Simulation summary

compound	case	functional	shortest O-Ti bond length between adsorbate and surface [Å]
iPrOH adsorbed on bare TiN(100)	molecularly adsorbed at 0.86 per nm²	rev-vdW-DF2	2.28